DFT results

TaSiGeC (R3m, no. 160) | PET-OMAD-S (machine-learned potential) | formation energy: 0.3 eV/atom